Simulation summary

- NaAsS2 (P21/c): r2SCAN+rVV10 density 2.96 g/cm³, energy above competing phases -43 meV/atom, cohesive energy 3.30 eV/atom [experimental value: density = 2.86 g/cm³ (monoclinic, directly measured density)]
- SnAg$_{3}$Te$_{3}$ (P2$_{1}$/c): r2SCAN+rVV10 density 6.47 g/cm³, energy above competing phases 104 meV/atom, cohesive energy 2.98 eV/atom
- TaSr$_{2}$KO$_{5}$ (Immm): r2SCAN density 5.54 g/cm³, energy above competing phases 4 meV/atom, cohesive energy 5.95 eV/atom
- Hg$_{2}$Ni$_{3}$S$_{2}$ (R-3m): r2SCAN density 9.11 g/cm³, energy above competing phases 19 meV/atom, states at Fermi level 0.43 per eV per atom